First-principles data

Crystal  Space group  Case  Theory  Remark  Result
KNbO3  Pm-3m  -  SevenNet-l3i5 (machine-learned potential)  -  polycrystalline P-wave velocity 8.336 km/s; vt (polycrystal) 4.800 km/s; Debye temperature from elastic wave velocities 668.9 K
Ga₅AlP₄As₂  Cm  (010) facet, slab thickness = 5.8 Å  PET-OMat-S (machine-learned potential)  -  surface energy γ 0.68 J/m2
HfZr₂ZnO  Cmc2₁  -  GGA-PBEsol  -  electronic density of states near the Fermi level (within about 0.4 eV) 0.671 states/eV per atom; Voigt–Reuss–Hill shear modulus 79.96 GPa; Young's modulus (Voigt–Reuss–Hill average) 203.6 GPa; Γ-point frequency of the computational cell's topmost phonon branch 457.6 1/cm; alloy formation enthalpy from the Cmcm parent compounds Zr₃ZnO and Hf₃ZnO -1.035 meV/atom; ν_VRH 0.273
TiV₂  -  (110) slab, around 9 angstroms thick, outermost titanium swapped out for zirconium  PBEsol+DMFT  -  maximum PM-phase persistent d-shell moment 0.443 Bohr magnetons; largest instantaneous d-electron local moment 1.994 Bohr magnetons; quasiparticle mass enhancement 1.294
Pt4In  -  (100) film, about 9 Å thick ({310} on the underlying cubic axes), with Ir for the outermost Pt  optB86b-vdW  -  work function φ 5.09 eV
ScV₂Ga₄  I4/mmm  (101) facet, slab thickness = 12.0 Å  WC  doubtful: it includes the strain energy of another functional's geometry  surface energy γ 1.72 J/m2
MoRh₂Al  P4/mmm  (110) facet, slab thickness = 4.0 Å  r2SCAN+D3(BJ)+SOC  -  work function φ 4.71 eV
Sc₃PdCu₈  P3m1  -  optPBE-vdW  -  electronic density of states near the Fermi level (within about 0.4 eV) 0.634 states/eV per atom
BaAlNbO5  C2/c  -  r²SCAN  -  E_f -3.23 eV atom⁻¹
scandium aluminate perovskite  Pnma  point defect C(O) (site 1 of 2), 8.33% C doping  HSE  -  length of lattice vector a 5.205 Å; unit-cell edge length b 7.454 Å; length of lattice vector c 4.934 Å; average distance from the dopant site to its 4 nearest neighbors 2.143 Å; volumetric strain based on volume per atom 3.479 %
AlSiO₃  P3̄1m  -  HSE  -  V/N 10.7 Å3/atom
RuCoNi  Pmm2  -  GGA-PBEsol  -  E_f 0.11 eV atom⁻¹
MnB₂GeO₆  R3̄  -  PBEsol+DMFT  -  maximum PM-phase persistent d-shell moment 4.875 Bohr magnetons; largest instantaneous d-electron local moment 4.888 Bohr magnetons
Hf₈NbC₆  C2/m  -  PET-OMAD-S (machine-learned potential)  -  E_f -0.82 eV atom⁻¹
In₆P₃AsSb₂  Pm  neutral point defect As(In) (site 4 of 6), vs. pure elements, 24 atoms/cell  r²SCAN  -  defect formation enthalpy ΔHf 1.87 eV
Nb₄Ru  P1̄  neutral point defect V(Nb) (next to 12 Nb and 2 Ru), Ru-rich case, periodic cell with 35 atoms  GGA-PBEsol  -  defect formation enthalpy ΔHf 3.20 eV